DFT results

1. (010)-oriented Au$_{4}$CuGa$_{2}$ surface [Pbam], 12.0 Å film: r²SCAN near-Fermi-level density of states (DOS, window half-width ≈ 0.2 eV) 0.357 states/eV per atom
2. (10-10)-oriented ZrNi$_{2}$Sn surface [P6$_{3}$/mmc], 7.3 Å film: HSEsol near-Fermi-level density of states (DOS, window half-width ≈ 0.2 eV) 0.346 states/eV per atom
3. (100)-oriented MnFe$_{2}$Ni surface [I4/mmm], 6.9 Å film: HISS near-Fermi-level density of states (DOS, window half-width ≈ 0.2 eV) 0.185 states/eV per atom, spin polarisation near the Fermi level 41.33 %, maximum site-projected spin moment 4.220 μ_B
4. (100)-oriented CrB-type scandium monosilicide surface [Cmcm], 4.0 Å film: GGA-PBEsol near-Fermi-level density of states (DOS, window half-width ≈ 0.2 eV) 0.724 states/eV per atom
5. Zr$_{4}$NbC$_{4}$ [I4/m]: HSE near-Fermi-level density of states (DOS, window half-width ≈ 0.2 eV) 0.415 states/eV per atom
6. Y$_{2}$HfN$_{3}$ [I4/mmm]: rev-vdW-DF2 near-Fermi-level density of states (DOS, window half-width ≈ 0.2 eV) 0.183 states/eV per atom
7. LaRhNiGa$_{2}$ [P4/nmm]: HISS near-Fermi-level density of states (DOS, window half-width ≈ 0.2 eV) 0.381 states/eV per atom
8. BaIrNiCu [R3m]: HSE near-Fermi-level density of states (DOS, window half-width ≈ 0.2 eV) 0.277 states/eV per atom, average band velocity magnitude at E$_{F}$ 5.598 10⁵ m/s
9. LaPt [Fm-3m]: sX-LDA near-Fermi-level density of states (DOS, window half-width ≈ 0.2 eV) 0.475 states/eV per atom, average band velocity magnitude at E$_{F}$ 7.713 10⁵ m/s
10. platinum (Pt), (001)-oriented surface, 9.8 Å film: r²SCAN+SOC near-Fermi-level density of states (DOS, window half-width ≈ 0.2 eV) 1.578 states/eV per atom
11. (100)-oriented BaAg$_{2}$GaGe surface [P4/nmm], 4.5 Å film: LDA (remark: doubtful) near-Fermi-level density of states (DOS, window half-width ≈ 0.2 eV) 0.448 states/eV per atom
12. (100)-oriented YTiIr$_{2}$Al surface [I-4m2], 8.0 Å film: r²SCAN near-Fermi-level density of states (DOS, window half-width ≈ 0.2 eV) 0.776 states/eV per atom
13. Mg$_{4}$Pt$_{2}$GaGe, film with its surfaces parallel to the (11-20) planes, about 11 Å thick (on the ordered crystal's own axes): HISS (remark: doubtful) near-Fermi-level density of states (DOS, window half-width ≈ 0.2 eV) 0.298 states/eV per atom
14. Pt$_{2}$Ga$_{2}$Al [P-3m1]: r²SCAN+SOC near-Fermi-level density of states (DOS, window half-width ≈ 0.2 eV) 0.182 states/eV per atom
15. Fe4Al3Si [P4/mmm]: LDA near-Fermi-level density of states (DOS, window half-width ≈ 0.2 eV) 1.013 states/eV per atom, spin polarisation near the Fermi level -32.86 %, maximum site-projected spin moment 0.671 μ_B
16. Ti4MoC4 [I4/m]: r²SCAN+SOC near-Fermi-level density of states (DOS, window half-width ≈ 0.2 eV) 0.435 states/eV per atom
17. FeNiZn$_{2}$ [P4/mmm]: HSE near-Fermi-level density of states (DOS, window half-width ≈ 0.2 eV) 0.339 states/eV per atom, spin polarisation near the Fermi level -29.60 %, maximum site-projected spin moment 3.099 μ_B
18. Ti3GaC [P4/mbm], (100) surface, 8.7 Å film: r²SCAN near-Fermi-level density of states (DOS, window half-width ≈ 0.2 eV) 0.872 states/eV per atom
19. CaPtAl, film with its surfaces parallel to the (100) planes, about 7 Å thick, with Sn for the outermost Al: SOGGA near-Fermi-level density of states (DOS, window half-width ≈ 0.2 eV) 0.468 states/eV per atom
20. YZn2Ga, (10-10) film, about 7 Å thick (on the ordered crystal's own axes), with La for the outermost Y: r²SCAN near-Fermi-level density of states (DOS, window half-width ≈ 0.2 eV) 0.507 states/eV per atom
21. (11-20)-oriented Mg$_{4}$RhAu$_{2}$Ag surface [R-3m], 11.3 Å film: HSE near-Fermi-level density of states (DOS, window half-width ≈ 0.2 eV) 0.317 states/eV per atom
22. RhCu [I4$_{1}$/amd]: HSE near-Fermi-level density of states (DOS, window half-width ≈ 0.2 eV) 0.542 states/eV per atom, average band velocity magnitude at E$_{F}$ 3.679 10⁵ m/s
23. (110)-oriented AgSn$_{4}$Se$_{5}$ surface [I4/m], 6.5 Å film: r²SCAN+SOC near-Fermi-level density of states (DOS, window half-width ≈ 0.2 eV) 0.372 states/eV per atom
24. (10-10)-oriented Ca$_{2}$Ag surface [P-62m], 21.2 Å film: r²SCAN (remark: doubtful) near-Fermi-level density of states (DOS, window half-width ≈ 0.2 eV) 0.758 states/eV per atom